orthorhombic bismuth tantalate (Cmc2_1, No. 36)
functional: r2SCAN+rVV10
remark: doubtful: it includes the strain energy of another functional's geometry
heat of formation: -2.50 eV per atom

monoclinic La3Au2Si4 (C2/m, No. 12)
functional: SevenNet-0 (machine-learned potential)
heat of formation: -0.87 eV per atom

Pb3Hg2S5 (C2/m)
functional: HSE06
heat of formation: -0.33 eV per atom

tetragonal AgAu2InSn2 (P-4m2, No. 115)
functional: r2SCAN
heat of formation: -0.13 eV per atom